First-principles data

Q: What does HSE06 (partly with r2SCAN force constants) + T-matrix and Boltzmann transport give for vanadium at the Ga position in indium gallium zinc oxide (space group R3m, no. 160) (ordered model, charge +2, no free-carrier scattering, 1e20 defects/cm³) (remark: the same calculation in r2SCAN missed its lab check on dopants that give free carriers; the defect's scattering is probably a little low; the real, disordered material conducts heat much less well)?
A: The lattice thermal conductivity at 300 K (along c) is 16.7 W/(m K).

Task: estimate the r2SCAN meta-GGA result for a C_i center in tantalum diboride (space group P6/mmm, no. 191) (most stable site, C next to 2 B, host B displaced off the lattice sites) (remark: the real crystal is probably full of vacancies, unlike this ideal one; rough, from a coarse k-mesh).
Answer: relaxation volume 12.7 Å³

Q: What does harmonic transition-state theory on RPBE//rev-vdW-DF2 give for the dissociation of adsorbed CH2C into adsorbed CHC and H on Ir(100)?
A: The log10 of the forward rate constant in s⁻¹ (200 °C) is 8.7, the log10 of the forward rate constant in s⁻¹ (300 °C) is 9.4, the log10 of the forward rate constant in s⁻¹ (400 °C) is 10.0 and the log10 of the backward rate constant in s⁻¹ (300 °C, per site at unit coverages) is 6.4.

Task: estimate the HSE06 hybrid DFT result for N on O's site next to N on O's site in Cu2O (space group Pn-3m) (in its lowest form at each charge) (remark: the supercell may bias an open shell's anisotropy; not checked against measurements).
Answer: change in formation energy at a hydrostatic volume change of -1.5% (charge -1, Fermi level at the valence band top) -43 meV, change in formation energy at a hydrostatic volume change of +1.5% (charge -1, Fermi level at the valence band top) 43 meV, change in formation energy at -2% biaxial strain in the (001) plane in the most favourable orientation (charge -1, Fermi level at the valence band top) -103 meV, change in formation energy at +2% biaxial strain in the (001) plane in the most favourable orientation (charge -1, Fermi level at the valence band top) -139 meV, change in formation energy at -1% strain under uniaxial stress along [110] in the most favourable orientation (charge -1, Fermi level at the valence band top) -31 meV and change in formation energy at +1% strain under uniaxial stress along [110] in the most favourable orientation (charge -1, Fermi level at the valence band top) -24 meV